First-principles data

## orthorhombic Ba₂Lu₂O₅ [Ima2, no. 46]
HSE results
calculated minimum direct energy gap: 3.812 eV

## orthorhombic TiNiSi₂ [Pmmm, no. 47], on the lattice of TiPtSi2
GGA-PBEsol results
lowest optical-branch frequency at the BZ center (negative for an imaginary mode): -88.82 1/cm

## KHF2 [P63/mmc]
HSE results
calculated electronic band gap: 8.66 eV

## orthorhombic RbAu₂As [Cmcm, no. 63]
DFT-LDA results
volume per atom: 28.3 Å³ per atom